DFT results

formula & symmetry & system & functional & remark & result \\
\hline
HfZrO4 & P-1 & interstitial Mn, an ordered alloy & DD-RSH-CAM & - & d_min(Mn–O), q = +4 1.80 Å; d_min(Mn–O), q = +3 1.84 Å; d_min(Mn–O), q = +2 1.89 Å; d_min(Mn–O), q = +1 2.02 Å; d_min(Mn–O), q = 0 2.02 Å; d_min(Mn–O), q = -1 2.04 Å \\
cubic O3SrTi & No. 221 & titanium-site manganese & DFT-HSE06 & this charge state isn't settled & d_min(Mn–O), q = -3 2.08 Å; Mn off-site displacement, q = -3 0.00 Å \\
tetragonal HfO2 & No. 137 & interstitial manganese & DD-RSH-CAM & this charge state isn't settled & d_min(Mn–O), q = +7 1.80 Å; d_min(Mn–O), q = +6 1.80 Å; d_min(Mn–O), q = +3 1.87 Å; d_min(Mn–O), q = +2 2.08 Å; d_min(Mn–O), q = +1 2.15 Å; d_min(Mn–O), q = 0 2.15 Å \\
cubic Sc2O3 & Ia-3 & Mn on Sc's site, on the 8a site with 6 O neighbours at a mean 2.12 Å & DFT-HSE06 & this charge state isn't settled & d_min(Mn–O), q = -1 2.20 Å; Mn off-site displacement, q = -1 0.00 Å \\
rhombohedral O6Pb2TiZr & No. 160 & titanium-site manganese & DFT-r2SCAN & - & d_min(Mn–O), q = +3 1.72 Å; Mn off-site displacement, q = +3 0.05 Å; d_min(Mn–O), q = 0 1.89 Å; Mn off-site displacement, q = 0 0.09 Å; d_min(Mn–O), q = -1 1.92 Å; Mn off-site displacement, q = -1 0.07 Å \\
rutile GeO2 & P42/mnm & interstitial Mn & DD-RSH-CAM & - & d_min(Mn–O), q = +5 1.78 Å; d_min(Mn–O), q = +4 1.78 Å; d_min(Mn–O), q = +3 1.78 Å; d_min(Mn–O), q = +2 1.91 Å; d_min(Mn–O), q = +1 1.87 Å \\